Calculated properties

Calculations on HfRh₂Sn₂ [Pmmn, No. 59] with r2SCAN meta-GGA yield a Hf 5d electron count per atom (filled states) of 2.8, a barycentre of the filled part of the Hf 5d band referenced to the Fermi energy of -3.01 eV, a Rh 4d electron count per atom (filled states) of 8.4, a barycentre of the filled part of the Rh 4d band referenced to the Fermi energy of -3.04 eV, a Sn 5s electron count per atom (filled states) of 1.3 and a barycentre of the filled part of the Sn 5s band referenced to the Fermi energy of -8.08 eV.